Computed values

rev-vdW-DF2 predicts that SnPtSe4 (P-3m1) has a density of states within about 0.4 eV of the Fermi level of 0.215 states/eV per atom.
optPBE-vdW gives Zn$_{\mathrm{Pd}}$ (next to 2 Pd, 6 Ru and 4 Ta) in Pd$_3$Ru$_3$Ta$_2$ (Pmmm) (1-in-12 replacement) a density of states within about 0.4 eV of the Fermi level of 0.759 states/eV per atom.
MGGAC predicts that Li$_{\mathrm{Si}}$ in C40 tantalum disilicide (P6$_4$22) (Li doping level: 16.7%) has a density of states within about 0.4 eV of the Fermi level of 0.435 states/eV per atom.
OFR2 predicts that Zn$_{\mathrm{Ga}}$ in AlGaPdRu (F$\bar{4}$3m) (1-in-8 replacement) has a density of states within about 0.4 eV of the Fermi level of 0.322 states/eV per atom.
TM gives S$_{\mathrm{O}}$ in quadruple perovskite Cu$_3$Ru$_4$LaO$_{12}$ (1-in-24 replacement) a density of states within about 0.4 eV of the Fermi level of 0.756 states/eV per atom.
SCAN+rVV10 predicts that Ru$_3$TaB (Pm$\bar{3}$m) has a density of states within about 0.4 eV of the Fermi level of 0.275 states/eV per atom.
HISS predicts that v$_{\mathrm{Si}}^{0}$ (next to 5 Si, 1 Ti and 4 V) in V$_2$TiSi$_6$ (C222) (supercell size: 36 atoms) has a density of states within about 0.4 eV of the Fermi level of 0.311 states/eV per atom.
DFT-PBEsol predicts that Ti$_{\mathrm{Hf}}$ in Al$_5$IrHf (P4/mmm) (1-in-4 replacement) has a density of states within about 0.4 eV of the Fermi level of 0.367 states/eV per atom.
DFT-HSE06 gives B$_{\mathrm{O}}$ (next to 1 Al and 2 W) in AlWO$_4$ (Cmmm) (B doping level: 25%) a density of states within about 0.4 eV of the Fermi level of 0.051 states/eV per atom.
DFT-PBEsol predicts that Cu$_3$Co$_2$ (C2/m) has a density of states within about 0.4 eV of the Fermi level of 0.784 states/eV per atom, a spin polarisation near the Fermi level of -50.98 % and a largest spin moment on one atom of 1.500 μB.
DFT-r2SCAN gives a neutral Ga vacancy in PdGaO2 (P63/mmc) (32-atom cell) a density of states within about 0.4 eV of the Fermi level of 0.446 states/eV per atom.
AM05 gives Al$_{\mathrm{Nb}}^{0}$ in Al$_3$Cu$_3$NbTa (P4mm) (supercell size: 32 atoms) a density of states within about 0.4 eV of the Fermi level of 0.492 states/eV per atom.
DFT-r2SCAN predicts that C substituting for N (next to 5 Hf and 1 Ti) in Hf2TiN2 (C2/m) (1 in 12) has a density of states within about 0.4 eV of the Fermi level of 0.411 states/eV per atom.
DFT-PBEsol predicts that Sn$_2$Mg$_6$O (P$\bar{3}$m1) has a density of states within about 0.4 eV of the Fermi level of 0.271 states/eV per atom, a shear modulus (Hill average) of 26.08 GPa, a Young's modulus (Hill average) of 67.94 GPa, an elastic constant C11 of 103.0 GPa, an elastic constant C12 of 35.48 GPa and an elastic constant C13 of 36.22 GPa.
DFT-r2SCAN gives Pd$_2$TiSc (P4/mmm) a density of states within about 0.4 eV of the Fermi level of 1.040 states/eV per atom.
DFT (LDA) predicts that Cd$_{\mathrm{In}}$ in In$_2$Sc$_3$Te$_6$ (C2/m) (1-in-6 replacement) has a density of states within about 0.4 eV of the Fermi level of 0.267 states/eV per atom.